DFT results

Formula; Space group; System; Method; Remark; Result
cubic BaF2(111); No. 225; 7.2 Å film; HSE06 hybrid DFT; -; electron affinity 1.0 eV
trigonal MoSSe; No. 164; -; PBE+D3(BJ); -; volume 18 Å³ per atom
ZnCd4S4Se; Cm; -; Stillinger-Weber (force field); -; bulk modulus 63 GPa
trigonal WTi7N8; No. 164; neutral oxygen in an interstitial position, 32-atom cell, from the pure elements; RPBE; doubtful: it includes the strain energy of another functional's geometry; defect formation energy 2.1 eV
orthorhombic Cd2ZnSeTe2(010); No. 44; 8.8 Å film; PBE0@PBE; -; electron affinity 3.5 eV
HfSSe; -; 2D form; DFT-LDA; -; electron affinity 5.3 eV
orthorhombic ordered W0.5Mo0.5Te2; No. 51; -; r2SCAN meta-GGA; doubtful; mean electron mass 0.48 electron masses
TiWMoC2; R3m; neutral C vacancy (next to 3 Mo and 3 W), 35-atom cell, from the pure elements; DFT (PBEsol); -; defect formation energy -0.8 eV